Simulation summary

melt-quenched amorphous InGaZnO$_{4}$ (quench rate 3 K/ps), Zn atom (bonded to 4 O; 2.58 Å from the defect) at interstitial H (charge +1; as a hydroxyl; nearest metals Zn at 2.6 Å, Ga at 2.6 Å, Zn at 2.7 Å, In at 2.8 Å and In at 3.2 Å) by HSE06 on r2SCAN geometries (remark: such values missed their lab check; a learned potential made the glass; includes a lasting rearrangement of the glass; the sign means little, as η is near 1) → C_Q (e²qQ/h) of ⁶⁷Zn -24.8 MHz